At the r2SCAN with HSE06 band edges level, a calcium self-interstitial (Ca_i) in Ca2 O4 Pd1 (Pbam, no. 55) (at the chemical potentials of the host's decomposition phases) (remark: further charges may be stable) shows a midgap formation energy of 3.94 eV.
At the r2SCAN+rVV10 with HSE06 band edges level, a phosphorus self-interstitial (P_i) in As1 In2 P1 (P-4m2, no. 115) (growth conditions giving the lowest defect formation energy) shows a midgap formation energy of 2.46 eV.
According to r2SCAN with HSE06 band edges, Se vacancy in Ag2BeGeSe4 (I-4) (in the growth that favours it most) has a midgap formation energy of 1.58 eV.
At the r2SCAN with HSE06 band edges level, P on Si's site in Ca3ZrSi2O9 (P21/c) (site 4e at 0.4 0.14 0.81, in the growth that favours it most) (remark: further charges may be stable) shows a midgap formation energy of -0.16 eV.
According to r2SCAN+rVV10 with HSE06 band edges, a lanthanum substitutional on lead (LaPb) in B1 lead(II) selenide (growth conditions giving the lowest defect formation energy) (remark: further charges may be stable) has a midgap formation energy of -0.14 eV.
At the r2SCAN with HSE06 band edges level, an oxygen self-interstitial (O_i) in Cd2 Na14 O9 (P-3, no. 147) (growth conditions giving the lowest defect formation energy) shows a midgap formation energy of 0.81 eV.
At the r2SCAN with HSE06 band edges level, an iron substitutional on magnesium (FeMg) in Mg5 S4 Se1 (I4/mmm, no. 139) (2a site at x = 0, y = 0, z = 0, growth conditions giving the lowest defect formation energy) shows a midgap formation energy of 0.54 eV.
According to r2SCAN with HSE06 band edges, a fluorine substitutional on oxygen (FO) in double perovskite Sr2DyNbO6 (at (0.18, 0.02, 0.27), Wyckoff 4e, for the growth condition that minimizes the defect's E_f) (remark: further charges may be stable) has a midgap formation energy of -0.87 eV.
At the r2SCAN with HSE06 band edges level, a potassium substitutional on barium (KBa) in barium germanate (BaGeO3) (P212121, no. 19) (growth conditions giving the lowest defect formation energy) shows a midgap formation energy of 0.45 eV.
At the r2SCAN+rVV10 with HSE06 band edges level, a sulfur self-interstitial (S_i) in Dy1 Rb1 S2 (R-3m, no. 166) (growth conditions giving the lowest defect formation energy) (remark: further charges may be stable) shows a midgap formation energy of 1.53 eV.
At the r2SCAN with HSE06 band edges level, a lanthanum substitutional on strontium (LaSr) in brownmillerite Sr2In2O5 (growth conditions giving the lowest defect formation energy) shows a midgap formation energy of -0.66 eV.
According to r2SCAN with HSE06 band edges, Al on Sc's site in Sc2S3 (P-1) (site 2i at 0.33 0.84 0.48, in the growth that favours it most) has a midgap formation energy of 0.36 eV.
According to r2SCAN with HSE06 band edges, a nitrogen substitutional on sulfur (NS) in 6H-zinc(II) sulfide (2b site (1/3, 2/3, 0.29), under the growth conditions most favorable for the defect) (remark: further charges may be stable) has a midgap formation energy of 1.46 eV.
According to r2SCAN+rVV10 with HSE06 band edges, a vacant oxygen site (VO) in tungsten dioxydichloride (WO2Cl2) (Pmc21, no. 26) (2a position, fractional coordinates 0, 0.01, 0.23, equilibrated with the crystal's decomposition phases) (remark: further charges may be stable) has a midgap formation energy of -0.22 eV.
At the r2SCAN+rVV10 with HSE06 band edges level, antisite scandium on the cadmium sublattice (ScCd) in Cd1 Sc2 Se4 (Fd-3m, no. 227) (growth conditions giving the lowest defect formation energy) shows a midgap formation energy of 0.11 eV.
According to r2SCAN+rVV10 with HSE06 band edges, a nitrogen substitutional on sulfur (NS) in Cu1 S5 Sb2 Sc1 (Cmc21, no. 36) (4a site at x = 0, y = 0.21, z = 0.8, growth conditions giving the lowest defect formation energy) has a midgap formation energy of 2.02 eV.
At the r2SCAN+rVV10 with HSE06 band edges level, a chlorine substitutional on oxygen (ClO) in palladium selenite (PdSeO3) (C2/m, no. 12) (4i site at (0.11, 0, 0.87), in equilibrium with the host's decomposition products) (remark: further charges may be stable) shows a midgap formation energy of 1.94 eV.
At the r2SCAN with HSE06 band edges level, a lithium substitutional on calcium (LiCa) in triclinic CaSi2O5 (2i site, fractional coordinates 0.11, 0.53, 0.21, growth regime where this defect forms most readily) (remark: further charges may be stable) shows a midgap formation energy of -0.24 eV.
At the r2SCAN with HSE06 band edges level, O vacancy in clinopyroxene MgGeO3 (C2/c) (site 8f at 0.12 0.26 0.12, in the growth that favours it most) (remark: further charges may be stable) shows a midgap formation energy of 0.85 eV.
At the r2SCAN+rVV10 with HSE06 band edges level, a vacant selenium site (VSe) in In3 Sc3 Se8 Zr1 (R-3m, no. 166) (Wyckoff site 18h, x = 0.17, y = 0.83, z = 0.57, growth conditions giving the lowest defect formation energy) (remark: further charges may be stable) shows a midgap formation energy of 2.27 eV.
At the r2SCAN+rVV10 with HSE06 band edges level, a lanthanum substitutional on calcium (LaCa) in CaBr2·6H2O (P321, no. 150) (growth conditions giving the lowest defect formation energy) (remark: further charges may be stable) shows a midgap formation energy of 1.30 eV.
According to r2SCAN+rVV10 with HSE06 band edges, Ba on Cs's site in CsK2Sb (Fm-3m) (in the growth that favours it most) (remark: further charges may be stable) has a midgap formation energy of 0.78 eV.
At the r2SCAN with HSE06 band edges level, F on O's site in Ca3Al2Si3O12 (Ia-3d) (in the growth that favours it most) shows a midgap formation energy of 0.53 eV.
According to r2SCAN with HSE06 band edges, a phosphorus substitutional on silicon (PSi) in Ga2 O7 Si2 (P21/c, no. 14) (growth conditions giving the lowest defect formation energy) has a midgap formation energy of -0.53 eV.
At the r2SCAN with HSE06 band edges level, a bismuth self-interstitial (Bi_i) in antiperovskite Ca3BiN (Pm-3m, no. 221) (growth conditions giving the lowest defect formation energy) shows a midgap formation energy of 4.71 eV.
According to r2SCAN with HSE06 band edges, hydrogen at an interstitial site (H_i) in wurtzite-stannite CZGS (Pmn21, no. 31) (growth conditions giving the lowest defect formation energy) has a midgap formation energy of 1.91 eV.
At the r2SCAN+rVV10 with HSE06 band edges level, interstitial H in Ba3Sn2P4 (P21/c) (in the growth that favours it most) shows a midgap formation energy of 0.69 eV.
According to r2SCAN+rVV10 with HSE06 band edges, a carbon substitutional on antimony (CSb) in Al4 As1 Sb3 (P-43m, no. 215) (growth conditions giving the lowest defect formation energy) has a midgap formation energy of 1.35 eV.
According to r2SCAN+rVV10 with HSE06 band edges, a vacant selenium site (VSe) in As1 In1 Se1 (Pnma, no. 62) (growth conditions giving the lowest defect formation energy) has a midgap formation energy of 1.18 eV.
At the r2SCAN with HSE06 band edges level, a vacant oxygen site (VO) in K3 Nd1 O8 P2 (P21/m, no. 11) (at (0.94, 0.25, 0.9), Wyckoff 2e, for the growth condition that minimizes the defect's E_f) (remark: further charges may be stable; The perfect crystal gains by a distortion that a defect or a carrier set off in another calculation, so it is probably unstable at 0 K, and these numbers are for the undistorted form) shows a midgap formation energy of 0.78 eV.
At the r2SCAN+rVV10 with HSE06 band edges level, interstitial Se in Cd3BeSe4 (P-43m) (in the growth that favours it most) shows a midgap formation energy of 1.42 eV.
At the r2SCAN with HSE06 band edges level, a sulfur self-interstitial (S_i) in strontium thiocyanate (Sr(SCN)2) (C2/c, no. 15) (at the chemical potentials of the host's decomposition phases) shows a midgap formation energy of 1.53 eV.